First-principles data

## hexagonal Ir₉Y₂B₆ [P6/mmm]
DFT-r2SCAN results
remark: metallic, and in good metals electrons carry most of the heat
B/G: 1.86
longitudinal acoustic velocity: 5.62 km/s
transverse sound velocity: 3.15 km/s
average elastic wave velocity vm: 3.50 km/s
θ_Debye: 435 K
κph,min: 1.2 W/m-K

## monoclinic MgTa₂P₆O₂₁ [P2₁/c]
DFT-r2SCAN results
pressure derivative of the band gap: 77.4 meV/GPa
computed volume deformation potential of the band gap aV: -2.64 eV
computed logarithmic volume derivative of the minimum direct bandgap: -1.73 eV
bulk modulus: 34.0 GPa